DFT results

Q: What does HSE06+D3 give for BeH2 in Ibam?
A: The formation enthalpy is 0.0 eV per atom.
When BeH2 (phase not stated) is measured, the formation enthalpy is -19.05 kJ/mol (298 K).

Task: estimate the DFT-r2SCAN result for Sr4GeSiB4O14 in P-4.
Answer: formation enthalpy -2.9 eV per atom

Task: estimate the DFT-r2SCAN result for Pt2IrTeSe5 in Cm, No. 8.
Answer: formation enthalpy -0.4 eV per atom

Task: estimate the DFT-r2SCAN result for Lu3VO7 in C2/m, No. 12.
Answer: formation enthalpy -3.5 eV per atom